Computed values

We ran HSE06 on F-decorated O vacancy near the interface of amorphous HfO2 on amorphous In3GaZn2O8 (0.5 Å into the amorphous In3GaZn2O8 from interface 2) (remark: one site in one model; shallow levels aren't counted) and found that its charge state stable throughout the band gap of amorphous In3GaZn2O8 is 1 e.
We ran r2SCAN on F-decorated O vacancy near the interface of amorphous Al2O3 on amorphous In3GaZn2O8 (6.7 Å into the amorphous In3GaZn2O8 from interface 2) (remark: one site in one model; shallow levels aren't counted) and found that its charge state stable throughout the band gap of amorphous In3GaZn2O8 is 1 e.